* Ti2AlC MAX phase, dilute limit of Si doping: r2SCAN (remark: it replaces Al; with a chemical potential of -0.83 eV for the replaced atom) ΔH_sol (elemental solute reference) -1.07 eV
* Ni3Sn4 (C2/m), dilute Y solute: r2SCAN (remark: it replaces Sn; with a chemical potential of 0.0 eV for the replaced atom) ΔH_sol (elemental solute reference) -1.05 eV
* tetragonal Mo2N, dilute limit of Ru doping: r2SCAN (remark: it replaces Mo; with a chemical potential of 0.0 eV for the replaced atom) ΔH_sol (elemental solute reference) 0.86 eV
* cubic niobium aluminum carbide (Nb3Al2C) (P4_132), dilute limit of Sr doping: r2SCAN (remark: it replaces Nb; with a chemical potential of -0.46 eV for the replaced atom) ΔH_sol (elemental solute reference) 4.26 eV